First-principles data

Nb3 Se8 W1, neutral W-on-Nb antisite defect (W(Nb)) (site 3 of 3) in a sheet, supercell size: 36 atoms by r2SCAN -> separation of the outermost nuclei along the surface normal 3.431 Å, average displacement of first-nearest-neighbor atoms away from the defect site -0.040 Å, largest atomic shift in the host crystal 0.202 Å
In1 Pd2 Sr1 (10-10) [P63/mmc], 11.9 Å thick film by LDA -> vacuum work function 3.76 eV
C1 Ge1 Si4 Sn2 [Cm] by r2SCAN -> E_form 0.45 eV/atom
Au2InSn3 [P-6m2], neutral Au vacancy (next to 2 Au and 6 Sn), 36-atom cell, from the pure elements by rMS-RPBEl (remark: doubtful: it includes the strain energy of another functional's geometry) -> E_form 0.64 eV
Hf1 N6 Nb1 Zr4 [P3m1], neutral N-site vacancy (V(N)) (site 1 of 6), 36-atom supercell, referenced to the pure elements by r2SCAN -> E_form 3.60 eV
Pt16ZrSn15 [P-6m2] by HSE06 -> DOS within ~0.4 eV of EF 0.294 states/eV per atom
calcium hexafluorotitanate [C2/m] by r²SCAN+rVV10 -> computed largest eigenvalue gap in the neighborhood of the Fermi level 5.410 eV, computed ε(lowest unoccupied) − ε(highest occupied) 5.410 eV
calcium magnesium oxide, (010) slab, ~9 Å thick, outermost Mg replaced by Cd by HSE06 -> computed band gap Eg 3.29 eV
rocksalt cobalt monocarbide by HSE06 -> B0 344 GPa
Ag1 Mg1 Rb1 Te2 (100) [I-4m2], 11.2 Å thick film by HSE06 -> VBM depth below vacuum 4.31 eV
thortveitite-type scandium pyrogermanate, Se replacing Ge (Se(Ge)), 1/8 substitution by PBEsol -> substitution energy 4.11 eV
WO3 [Pm-3m], Re substituting for W, 1 in 8 by LDA (remark: doubtful) -> net spin magnetic moment per cell 0.333 μ_B, highest spin magnetic moment among all atomic sites 0.042 μ_B
PdNiZn5 [P4/mmm], Al substituting for Zn (14-fold site), 1 in 20 by optPBE-vdW -> DOS within ~0.4 eV of EF 0.363 states/eV per atom
Pd1 Rh2 (100) [I4/mmm], 4.0 Å thick film by BLYP (remark: doubtful: it includes the strain energy of another functional's geometry) -> E_surf 1.37 J/m2
Cu3 S4 Sb1 [Pmn21], Mg replacing Cu (Mg(Cu)) (site 1 of 2), 1/12 substitution by r²SCAN+SOC -> DOS within ~0.4 eV of EF 0.296 states/eV per atom
dimanganese nitride [P-31m], neutral Mn-site vacancy (V(Mn)), supercell size: 27 atoms by PBEsol -> average displacement of first-nearest-neighbor atoms away from the defect site 0.046 Å, largest atomic shift in the host crystal 0.088 Å